First-principles data

V3WMn4 (No. 47), neutral manganese on the vanadium site (Mn_V) (8-fold site), relative to the pure elements, supercell of 32 atoms by MACE-MPA-0 (machine-learned potential) -> E_f 0.70 eV
Fe7Co (No. 187), (11-20) face, film 3.6 angstroms in thickness by r2SCAN (remark: doubtful: the cells may differ in a second way, such as a distortion that only some of them made, so their differences needn't come from the stated change) -> work function Φ 3.79 eV
GaAl2N3 (No. 119), (100) face, film 9.4 angstroms in thickness by PBEsol -> E_vac − E_CBM 3.49 eV
Ni3ZnO7 (No. 148), sulfur substituting for oxygen (SO) (next to 3 Ni), site fraction 1/28 by HLE17 -> calculated largest Eg near the Fermi energy 0.973 eV, calculated electronic gap between occupied and empty levels 0.973 eV
V2WSi6 (No. 21) by optB86b-vdW -> calculated Eg 0.00 eV
BeCu2Br4 (No. 121), (100) face, film 5.6 angstroms in thickness by sX-LDA -> E_vac − E_CBM 3.13 eV
MgLaPdSi2 (No. 119), arsenic substituting for silicon (AsSi), site fraction 1/10 by PBEsol -> substitution energy E_sub -0.46 eV
La2Rh3Al (No. 166), neutral rhodium on the lanthanum site (RhLa), 24-site supercell by HSE06 -> near-Fermi-level density of states (DOS, window half-width ≈ 0.4 eV) 0.353 states/eV per atom
CoAgCu2 (No. 160), (11-20) face, film 5.2 angstroms in thickness by PBEsol -> specific surface energy 1.61 J/m²
HfMnO4 (No. 13) by HISS (remark: not the ground state) -> calculated Eg 3.39 eV
CaGa2SiN4 (No. 121), (100) face, film 12.3 angstroms in thickness by r2SCAN+rVV10 -> E_vac − E_CBM 4.86 eV
HfTi3C2 (No. 194) by HSE06 -> near-Fermi-level density of states (DOS, window half-width ≈ 0.4 eV) 0.410 states/eV per atom
RhCo3Pt (No. 160), (11-20) face, film 7.8 angstroms in thickness by PBEsol -> specific surface energy 2.44 J/m²
B1 indium monoarsenide, phosphorus substituting for arsenic (PAs), site fraction 1/16 by HSE06 -> near-Fermi-level density of states (DOS, window half-width ≈ 0.4 eV) 0.481 states/eV per atom
V7Ru (No. 139), (100) face, film 4.2 angstroms in thickness by vdW-DF2 -> near-Fermi-level density of states (DOS, window half-width ≈ 0.2 eV) 1.690 states/eV per atom
B4P3Sb (No. 38), neutral phosphorus vacancy (VP) (site 1 of 2), relative to the pure elements, supercell of 64 atoms by SevenNet-l3i5+D3(BJ) (machine-learned potential) -> E_f 2.35 eV